amorphous HfO2, Pt on Hf's site, mean over sites; DFT-HSE06 (remark: this method failed its lab check; a learned potential made the glass); triple acceptor level (−2/−3) above Ev 4.05 eV; triple acceptor level (−2/−3) below Ec 1.56 eV; transition level (−3/−4) above Ev 3.51 eV; transition level (−3/−4) below Ec 2.11 eV; transition level (0/−2) above Ev 2.45 eV; transition level (0/−2) below Ec 3.16 eV